{"compound": "K3NaTeSeO8", "space_group": "P3m1", "method": "GGA-PBEsol", "remark": "doubtful: the cell and its end members may not have kept one structure", "ΔH_mix relative to K3NaSe2O8 (P-3m1) and K3NaTe2O8 (P-3m1) [meV per atom]": 5.430}